Calculated properties

When Mg5CdS6 (space group P31m) (temperature: 600, bands: hse06, doping: 21) is calculated with r2SCAN's bands fitted to HSE06's (with spin-orbit coupling), the band gap of the bands used, in HSE06 with spin-orbit coupling, negative for an overlap is 4.05 eV.
We ran r2SCAN's bands fitted to HSE06's (with spin-orbit coupling) on ZnCN2 (space group I-42d) (temperature: 600, bands: hse06, doping: 19) and found that its band gap of the bands used, in HSE06 with spin-orbit coupling, negative for an overlap is 4.93 eV.
We ran r2SCAN's bands fitted to HSE06's (with spin-orbit coupling) on TlBiSe2 (space group R-3m) (temperature: 600, bands: hse06, doping: 19) and found that its band gap of the bands used, in HSE06 with spin-orbit coupling, negative for an overlap is 0.02 eV.
When PbSb2Te4 (space group R-3m) (temperature: 600, bands: hse06, doping: 20) is calculated with r2SCAN's bands fitted to HSE06's (with spin-orbit coupling), the band gap of the bands used, in HSE06 with spin-orbit coupling, negative for an overlap is 0.12 eV.